Computed values

| Formula | Symmetry | Theory | Result |
|---|---|---|---|
| CsRbGeBr$_{4}$ | #107 | r²SCAN+rVV10 | ab-plane hole mass 0.11 m_0 |
| LaZr$_{3}$F$_{15}$ | #160 | r2SCAN meta-GGA | ab-plane hole mass 21 m_0; effective hole mass along the crystallographic c axis 31 m_0 |
| BaScIO6 | P312 | r2SCAN meta-GGA | ab-plane hole mass 8.0 m_0; effective hole mass along the crystallographic c axis 5.4 m_0 |
| C$_{5}$H$_{8}$N$_{2}$O$_{3}$ | #4 | r²SCAN+rVV10 | m$_{h}$* (∥ b) 4.1 m_0; effective hole mass 16° away from the [10−1] direction 5.6 m_0; effective hole mass 19° away from the [101] direction 12 m_0 |
| strontium chloride hydroxide | #186 | r2SCAN meta-GGA | ab-plane hole mass 17 m_0; effective hole mass along the crystallographic c axis 5.7 m_0 |
| AgZr(BO$_{3}$)$_{2}$ | #15 | r2SCAN meta-GGA | m$_{h}$* (2° from c) 1.9 m_0; effective mass of holes at 2° to the bc-plane normal 6.2 m_0; m$_{h}$* (∥ b) 38 m_0 |
| Ba2BiTcO6 | I4/m | r2SCAN meta-GGA | ab-plane hole mass 4.8 m_0; effective hole mass along the crystallographic c axis 14 m_0 |
| C4H12Cl3N4O2Rh | P-1 | r²SCAN+rVV10 | effective hole mass 3° away from the [01−1] direction 5.1 m_0; effective hole mass 4° away from the [011] direction 6.4 m_0; effective mass of holes at 4° to the bc-plane normal 16 m_0 |
| RbAgPtCl6 | P312 | r²SCAN+rVV10 | ab-plane hole mass 23 m_0; effective hole mass along the crystallographic c axis 23 m_0 |
| C$_{9}$H$_{24}$CoNP$_{2}$S | #2 | r²SCAN+rVV10 | m$_{h}$* (∥ b) 21 m_0 |
| CrH$_{2}$Cl$_{6}$ | #15 | r²SCAN+U+rVV10 | m$_{h}$* (2° from c) 2.5 m_0; m$_{h}$* (∥ b) 11 m_0; effective mass of holes at 2° to the bc-plane normal 34 m_0 |
| CoIn$_{2}$SnO$_{6}$ | #146 | r²SCAN+U | ab-plane hole mass 4.8 m_0; effective hole mass along the crystallographic c axis 10 m_0 |
| K6AuBr5 | C2/m | r²SCAN+rVV10 | effective hole mass 4° away from the [101] direction 8.0 m_0; effective hole mass 4° away from the [10−1] direction 19 m_0; m$_{h}$* (∥ b) 19 m_0 |
| Cu$_{2}$ReCl$_{6}$ | #148 | r²SCAN+rVV10 | ab-plane hole mass 3.0 m_0; effective hole mass along the crystallographic c axis 15 m_0 |
| PbMo$_{3}$(BO$_{3}$)$_{4}$ | #5 | r²SCAN+U | m$_{h}$* (6° from c) 6.3 m_0; m$_{h}$* (∥ b) 15 m_0; effective mass of holes at 6° to the bc-plane normal 19 m_0 |
| C$_{18}$H$_{12}$FNO$_{3}$ | #2 | r²SCAN+rVV10 | effective hole mass 18° away from the [110] direction 5.0 m_0; effective hole mass 16° away from the [1−10] direction 23 m_0 |
| SrFeF5 | Cm | r²SCAN+U | valence-band hole effective mass at an angle of 14° to the reciprocal axis c* 22 m_0 |
| CsHgScCl$_{6}$ | #149 | r²SCAN+rVV10 | ab-plane hole mass 6.6 m_0; effective hole mass along the crystallographic c axis 20 m_0 |
| K2PdI4 | I4/mmm | r²SCAN+rVV10 | ab-plane hole mass 0.55 m_0; effective hole mass along the crystallographic c axis 4.6 m_0 |
| Na$_{3}$La$_{2}$(BO$_{3}$)$_{3}$ | #38 | r2SCAN meta-GGA | effective hole mass parallel to a 2.8 m_0; m$_{h}$* (∥ b) 6.9 m_0; effective hole mass along the crystallographic c axis 14 m_0 |
| Y$_{2}$W$_{2}$O$_{9}$ | #2 | r2SCAN meta-GGA | hole effective mass at 16° from the b axis 2.8 m_0; effective mass of holes at 17° to the bc-plane normal 13 m_0 |
| aluminium oxide | #12 | r2SCAN meta-GGA | effective hole mass along the crystallographic c axis 1.1 m_0; m$_{h}$* (∥ b) 2.5 m_0; m$_{h}$* (⊥ bc plane) 26 m_0 |
| C8H10Br3NO8Pb | P-1 | r²SCAN+rVV10 | effective mass of holes at 21° to the bc-plane normal 3.6 m_0; m$_{h}$* (10° from c) 5.5 m_0 |
| Yb$_{2}$WO$_{6}$ | #13 | r2SCAN meta-GGA | effective hole mass 9° away from the [10−1] direction 5.7 m_0; m$_{h}$* (∥ b) 16 m_0; effective mass of holes at 20° to the bc-plane normal 23 m_0 |
| Sm2O2Se | P-3m1 | r2SCAN meta-GGA | ab-plane hole mass 0.60 m_0; effective hole mass along the crystallographic c axis 3.5 m_0 |
| Ca$_{2}$CdO$_{3}$ | #71 | r2SCAN meta-GGA | m$_{h}$* (∥ b) 0.72 m_0; effective hole mass along the crystallographic c axis 3.2 m_0; effective hole mass parallel to a 6.0 m_0 |
| RbHgAuS$_{2}$ | #13 | r²SCAN+rVV10 | m$_{h}$* (∥ b) 0.66 m_0; effective mass of holes at 4° to the bc-plane normal 0.76 m_0; m$_{h}$* (4° from c) 1.4 m_0 |
| AgAlSiSe$_{4}$ | #82 | r²SCAN+rVV10 | ab-plane hole mass 1.4 m_0; effective hole mass along the crystallographic c axis 2.0 m_0 |
| In$_{2}$SnO$_{5}$ | #62 | r2SCAN meta-GGA | effective hole mass parallel to a 4.6 m_0; m$_{h}$* (∥ b) 4.6 m_0; effective hole mass along the crystallographic c axis 7.1 m_0 |
| ytterbium dibromide | #58 | r²SCAN+rVV10 | effective hole mass along the crystallographic c axis 40 m_0; m$_{h}$* (∥ b) 50 m_0 |
| zirconium titanate | #1 | r2SCAN meta-GGA | hole effective mass at 18° from the b axis 2.2 m_0; hole effective mass at 12° from the a axis 3.6 m_0; valence-band hole effective mass at an angle of 15° to the reciprocal axis c* 9.6 m_0 |
| TlPt$_{2}$S$_{3}$ | #166 | r²SCAN+rVV10 | ab-plane hole mass 1.3 m_0; effective hole mass along the crystallographic c axis 0.42 m_0 |